DFT results

1. loss of PF3 from W(PF3)4 to give W(PF3)3 in the gas phase: PBE0-D3(BJ)//ωB97X-D3(BJ) (remark: not checked against measurements) ΔE_diss(0 K) 1.90 eV
2. amorphous oxide of In and Ga in the atomic ratio 2:1, O atom (of those within 4 Å) whose 1s level changes most at an O vacancy (charge 0): LAK on r2SCAN geometries (remark: such values missed their lab check; a learned potential made the glass; some sites may ionize in a larger cell; some sites aren't minima in HSE06; some sites include a lasting rearrangement of the glass) mean absolute nuclear quadrupole coupling constant C_Q of oxygen-17 across 29 sites 3.48 MHz, minimum magnitude of the ¹⁷O quadrupolar coupling constant C_Q over 29 sites 1.69 MHz, largest absolute ¹⁷O quadrupole coupling constant C_Q among 29 sites 5.91 MHz, 1σ width of the distribution of oxygen-17 quadrupolar coupling (C_Q) magnitudes over 29 sites 1.06 MHz, 4-site mean of the magnitude of C_Q = eQV_zz/h for O-17 bound to 2 In and 1 Ga 4.62 MHz, 6-site mean of the magnitude of C_Q = eQV_zz/h for O-17 bound to 2 In and 2 Ga 3.37 MHz
3. gas-phase reaction Rh(C2H4)2(acac) + CH4 → RhH(C2H4)2(acac)(CH3), acac: acetylacetonate: ωB97X-D3(BJ) (remark: a species has a lower, rearranged form) Hirshfeld atomic charge q(Rh) in the product 0.41 e
4. m-ZrO2, fluorine incorporated on the oxygen sublattice neighboring gallium incorporated on the zirconium sublattice (F_O–Ga_Zr), charge -1, spin 1/2, on the O site with 3 Zr at a mean 2.09 Å, about C1 symmetry, nucleus: O with 3 Zr at 2.10 to 2.20 Å and 1 Ga at 2.27 Å, 2.27 Å from the atom with the most spin: HSE06 (remark: this charge is never the stable one; the sign means little, as η is near 1) ¹⁷O NQCC 0.61 MHz, asymmetry of the EFG tensor 0.97